DFT results

triclinic In6Cs8Si7O26 [P1, #1] by r2SCANh → formation enthalpy -2.36 eV per atom
chalcopyrite InAgS2 by r2SCANh → computed direct band gap 1.47 eV, mass per unit volume 4.85 g cm⁻³ [experimental value: band gap 1.9 eV (chalcopyrite, 298 K, low-temperature form), density 5 g/cm³ (chalcopyrite, low-temperature form)]
Mn2NiSb [Pmn21] by r2SCAN meta-GGA → largest atomic magnetic moment 3.73 Bohr magnetons, magnetic polarization J 0.00 T, abs(P(E_F)) 0.00 %
monoclinic FeLiP2O7 [C2, #5] by r2SCAN+U → formation enthalpy -2.26 eV per atom
rhombohedral Co2NdLa [R3m, #160] by r2SCAN meta-GGA → volume per atom 25.6 Å^3/atom
monoclinic FeSc [C2/m, #12] by r2SCAN meta-GGA → volume per atom 17.0 Å^3/atom
rhombohedral ScKTe2 [R-3m, #166], (10-14) slab by r2SCAN+rVV10 → surface energy 0.37 J m⁻²
monoclinic SbPS4 [P21, #4] by r2SCAN+rVV10 → computed electronic band gap 1.84 eV
MgMnN2 [R-3m], no spin by r2SCAN meta-GGA → mass per unit volume 5.16 g cm⁻³, E_coh 4.05 eV per atom, DOS(E_F) 1.439 per eV per atom
hexagonal Ni7Fe [P-6m2, #187] by r2SCAN meta-GGA → largest atomic magnetic moment 3.16 Bohr magnetons, magnetic polarization J 1.11 T, abs(P(E_F)) 79 %, energy gain of the FM state over the most stable alternative spin configuration 66 meV per magnetic atom
ScTaO3S [C2/m] by r2SCAN+rVV10 → mass per unit volume 6.48 g cm⁻³, energy above the convex hull of competing phases 90 meV per atom, E_coh 6.98 eV per atom
tetragonal Co4ZrHfSi2 [P4/mmm, #123] by r2SCAN meta-GGA → incompressibility 198 GPa
Li4NbO5 [P-1] by HSE06 hybrid DFT → computed electronic band gap 2.07 eV
hexagonal AlRu4MnB2 [P-6m2, #187] by r2SCAN meta-GGA → incompressibility 228 GPa
monoclinic V2Nb3TaSe16S2 [Pm, #6] by r2SCAN+rVV10 → largest atomic magnetic moment 1.16 Bohr magnetons, magnetic polarization J 0.00 T, abs(P(E_F)) 0.00 %, energy gain of the FM state over the most stable alternative spin configuration -15.1 meV per magnetic atom
Ti2As [P63/mmc] by r2SCAN+rVV10 → formation enthalpy -0.43 eV per atom
Ho4TcGe [P21/m], no spin by r2SCAN meta-GGA → mass per unit volume 9.43 g cm⁻³, DOS(E_F) 0.636 per eV per atom
hexagonal Hf4PtN3 [P63/mmc, #194] by DFT (PBEsol) → volume per atom 13.2 Å^3/atom
monoclinic RuCuO3 [P2/m, #10] by PET-OMat, harmonic, on a structure that the potential relaxed and DFT didn't → frequency of the softest zone-centre optic mode with a machine-learning interatomic potential (negative when imaginary) 12 cm^-1, MLIP highest zone-center phonon frequency without the non-analytical correction 701 cm^-1, phonon ω_min over cell-doubling q (ML potential, < 0 if imaginary) 4 cm^-1, MLIP minimum phonon frequency ω_min (negative if imaginary, otherwise 0) 0 cm^-1, maximum phonon frequency (machine-learning potential) 701 cm^-1, mean phonon frequency ⟨ω⟩ (MLIP) 358 cm^-1
KNbF6 [Fm-3m] by HSE06 hybrid DFT → computed electronic band gap 7.75 eV
monoclinic TiMg3ScSb4 [Pm, #6] by r2SCAN+rVV10 → magnetic moment 0.00 μB/atom
rhombohedral Cr6CN3 [R3, #146], (01-12) slab, nonmagnetic calculation by DFT (PBEsol) → surface energy 2.37 J m⁻²
tetragonal InZn2AgTe4 [I-4, #82], light: sun, lifetime: 1, gap: HSE06, bands: semilocal by AMSET (on r2SCAN's bands) → electron mobility (μ_e) of the cell's absorber 1022.5 cm²/(V s), hole drift mobility in the PV cell 91.6 cm²/(V s)
trigonal IrCo2O6 [P-31m, #162] by r2SCAN+rVV10 → largest atomic magnetic moment 0.85 Bohr magnetons, magnetic polarization J 0.00 T, energy gain of the FM state over the most stable alternative spin configuration -13 meV per magnetic atom
orthorhombic IrAu2Pt2O5 [Pmn21, #31], nonmagnetic calculation by r2SCAN meta-GGA → volume per atom 12.4 Å^3/atom
tetragonal KFr2Sb [P4/nmm, #129] by r2SCAN+rVV10 → mass per unit volume 5.58 g cm⁻³, energy above the convex hull of competing phases -8 meV per atom
tetragonal AlCo2Mn5 [P4/nmm, #129] by r2SCAN meta-GGA → volume per atom 12.9 Å^3/atom
MnP-type PtGe, (210) slab by r2SCAN meta-GGA → surface energy 1.07 J m⁻²
FeCoGe2 [P6/mmm], compare: mixture by BEEF-vdW against the same mixture relaxed again → ΔE vs. competing-phase mixture (BEEF-vdW) 2 meV per atom
MgSb2SiTe6 [P-3] by r2SCAN+rVV10 → formation enthalpy -0.27 eV per atom
rhombohedral TiHfScMgO6 [R3, #146] by r2SCAN meta-GGA → mass per unit volume 5.78 g cm⁻³, energy above the convex hull of competing phases 75 meV per atom, E_coh 6.80 eV per atom
orthorhombic TcSrAs2 [Imm2, #44] by r2SCAN meta-GGA → volume per atom 22.4 Å^3/atom